DFT results

Crystal; Space group; Theory; ΔEf [eV per atom]
NaGaSiO4; I-4, no. 82; HSE06; -2.43